Calculated properties

We ran HSE06 (on a learned potential's structures, which DFT didn't relax again where its forces were small, with any size correction from that potential's own relaxations, and in HSE06's lattice) on nickel orthovanadate (Ni3V2O8) [P2_1/c, #14] and found that its copper interstitial migration energy along the most favorable pathway (HSE06) is 1.85 eV.

When orthorhombic-I hafnium(IV) oxide is calculated with a search for hops corrected in HSE06 (with a learned potential, which alone relaxed some or all structures), the copper interstitial migration energy along the most favorable pathway (HSE06) is 1.24 eV.

We ran a search for hops corrected in HSE06 (with a learned potential, which alone relaxed some or all structures) on Zr2MgO5 [Cmcm, #63] (ion: Cu, by: interstitial, directions: 1) and found that its copper interstitial migration energy along the most favorable pathway (HSE06) is 1.12 eV.

When cadmium metaborate (CdB2O4) [Pccn, #56] is calculated with HSE06 (on a learned potential's structures, which DFT didn't relax again where its forces were small, with any size correction from that potential's own relaxations, and in HSE06's lattice), the copper interstitial migration energy along the most favorable pathway (HSE06) is 0.27 eV.

When Zn6HgO7 [R3, #146] (ion: Cu, by: interstitial, directions: 1) is calculated with HSE06 (on a learned potential's structures, which DFT didn't relax again where its forces were small, with any size correction from that potential's own relaxations, and in HSE06's lattice) (remark: here with no correction for the supercell's size), the copper interstitial migration energy along the most favorable pathway (HSE06) is 1.43 eV.

When MnCoMgGeO6 [R3, #146] (ion: Cu, by: interstitial, directions: 1) is calculated with HSE06 (on a learned potential's structures, which DFT didn't relax again where its forces were small, with any size correction from that potential's own relaxations, and in HSE06's lattice), the copper interstitial migration energy along the most favorable pathway (HSE06) is 1.97 eV.

We ran a search for hops corrected in HSE06 (with a learned potential, which alone relaxed some or all structures) on ilmenite-type MnNiO3 [R-3, #148] (ion: Cu, by: interstitial, directions: 1) and found that its copper interstitial migration energy along the most favorable pathway (HSE06) is 2.17 eV.

We ran HSE06 (on a learned potential's structures, which DFT didn't relax again where its forces were small, with any size correction from that potential's own relaxations, and in HSE06's lattice) on Be4B6O13 [I-43m, #217] (ion: Cu, by: interstitial, directions: 1) and found that its copper interstitial migration energy along the most favorable pathway (HSE06) is 3.89 eV.